With r2SCAN+rVV10, we obtain for the (0001) surface of C [R-3m] (ending in C over C) an E<sub>cleav</sub> of 21.4 meV/Å² and a mean in-plane tensile surface stress of 0.0 N/m.